First-principles data

We ran PBEsol ΔSCF on r²SCAN geometries on a substitutional hafnium impurity at the indium site in zinc blende indium phosphide (charge +1, atom: P with 1 Hf at 2.50 Å and 3 In at 2.60 to 2.61 Å, 2.5 Å from the defect) (remark: such values missed their lab check, which had only other elements; one k-point can split like atoms by about 0.3 eV) and found that its core-level P 2p binding-energy shift (relative to the perfect crystal) is 0.19 eV.